Pt_4 cluster on the clean NiAl(110) surface, not reacted with the substrate by RPBE (remark: the same calculation in r2SCAN+rVV10 missed its lab check; a larger cell may hold a lower, longer shape) => energy of the heaped or upright form relative to the flat-lying form 1.12 eV
Re_5 cluster on the clean MgO(100) surface, not reacted with the substrate by r2SCAN+rVV10 (remark: this method missed its lab check; the flat form isn't level) => energy of the heaped or upright form relative to the flat-lying form -1.23 eV
6-atom Pd nucleus on an Al(111) substrate, not reacted with the substrate by PBEsol (remark: the same calculation in r2SCAN+rVV10 missed its lab check; a larger cell may hold a lower, longer shape; rests on an intact structure that is metastable against reacting with the surface) => energy of the heaped or upright form relative to the flat-lying form 1.51 eV
Zn_2 cluster on the clean GaN(10-10) surface, not reacted with the substrate by r2SCAN+rVV10 (remark: this method missed its lab check) => energy of the heaped or upright form relative to the flat-lying form 0.61 eV